Simulation summary

Ba2AuBi (Fm-3m) / a photodiode's simulation (drift-diffusion, with HSE06's gap and carriers and r2SCAN+rVV10's spectrum) / PD bandwidth 11.68 GHz / bandwidth-efficiency product (BEP) 11.68 GHz / photocurrent density at saturation 1418.0 A/cm² / quantum efficiency η at λ = 850 nm 100 %